Computed values

NaTiSe2 (space group I-4m2) by MACE-MPA-0 (machine-learned potential) => elastic tensor component C11 57.45 GPa, elastic tensor component C12 11.93 GPa, elastic tensor component C13 20.28 GPa, elastic tensor component C33 60.55 GPa, elastic tensor component C44 -1.92 GPa
Mn3SnAs (space group P-4m2) by DFT (PBEsol) (remark: doubtful: the cell is unstable against strain in DFT) => elastic tensor component C11 103.7 GPa, elastic tensor component C12 70.22 GPa, elastic tensor component C13 47.77 GPa, elastic tensor component C33 96.23 GPa, elastic tensor component C44 -54.52 GPa